WC gives Mg_{Y}⁰ in Zn₃YMg₃ in No. 176 (28-atom simulation cell) a DOS near EF (about ±0.4 eV) of 0.425 states/eV per atom.
PBEsol predicts that the (101) face of CuRu₂Ti₃ in No. 123 (8.7 Å thick film) has a DOS near EF (about ±0.2 eV) of 0.975 states/eV per atom.
r²SCAN gives Fe_{Pb} in beta-lead(IV) oxide (substituted fraction x = 1/8) a substitution energy of 0.0 eV.
MACE-MPA-0 (machine-learned potential) predicts that GaAl₃BaO₇ in No. 173 has a ΔEf of -2.9 eV/atom.